Relaxed structures from a DFT study of a free-standing (100) film of 6 cation layers cut from polar orthorhombic (Pca21) ZrO2; polar axis c, bare

They can include metastable forms, forms that only their symmetry keeps from distorting, and reference structures, such as a clean host or a free molecule. Many lattices were held, and may come from another functional. Learned potentials proposed many of the starting structures, and made any amorphous part.

A film (24 O and 12 Zr atoms), relaxed in r2SCAN+rVV10:
36
Lattice="5.0622 0 0 0 5.0847 0 0 0 29.5" pbc="T T F"
O 2.657 1.59 7.004
O 0.157 4.301 7.198
Zr 1.406 2.839 7.916
Zr 3.906 0.417 8.114
O 2.647 4.082 8.776
O 5.023 1.939 9.054
O 2.481 1.64 9.635
O 4.866 4.61 9.947
Zr 3.612 3.092 10.55
Zr 1.069 0.776 10.878
O 2.343 4.359 11.452
O 0.003 2.32 11.84
O 2.546 1.942 12.273
O 0.187 4.986 12.669
Zr 1.462 3.457 13.225
Zr 3.99 1.18 13.588
O 2.723 4.736 14.134
O 0.006 2.712 14.553
O 2.523 2.32 14.946
O 4.868 0.297 15.366
Zr 3.601 3.853 15.912
Zr 1.067 1.575 16.275
O 2.343 0.046 16.829
O 5.046 3.092 17.227
O 2.527 2.713 17.659
O 0.188 0.675 18.048
Zr 1.462 4.257 18.621
Zr 3.981 1.943 18.95
O 2.726 0.426 19.552
O 0.049 3.396 19.864
O 2.568 3.097 20.445
O 4.944 0.955 20.725
Zr 3.684 4.62 21.386
Zr 1.122 2.199 21.584
O 2.371 0.737 22.302
O 4.934 3.449 22.496
